## Cs₃LiPu₂Cl₉ [P3̄m1, no. 164]
r²SCAN+rVV10 results
shortest Li–Cl bond length: 2.55 Å
shortest Pu–Cl bond length: 2.71 Å
shortest Cs–Cl bond length: 3.75 Å

## Sc₂Rh₃In [P4/mmm, no. 123]
r²SCAN results
reflectivity (450 nm): 34 %
reflectivity (550 nm): 44 %
reflectivity (633 nm): 51 %
reflectivity (650 nm): 52 %